First-principles data

PBEsol ΔSCF on r²SCAN+rVV10 geometries gives a C atom (in C4H8O; bonded to 2 H and 2 C; one of 2 alike) of reacted butanal (inserted into a surface Si-N bond) on amorphous Si₃N₄ surface with 4.3 NH₂ and 4.3 NH groups per nm² (adsorbed at an areal density of 0.86/nm²) (remark: not checked against measurements; one small patch, and a learned potential made the glass; the surface is metastable, as it has a lower form; other products may be lower) a core-level C 1s binding-energy shift (relative to C bonded to 2 H and 2 C in gaseous butanal, 1.50 and 1.52 Å from its heavy neighbours) of -2.06 eV.